TaNbSnTe6 (Cm); HSE06 hybrid DFT (remark: doubtful: it includes the strain energy of another functional's geometry); energy of mixing from Ta2SnTe6 and Nb2SnTe6 in the C2/m structure: -0.678 meV/atom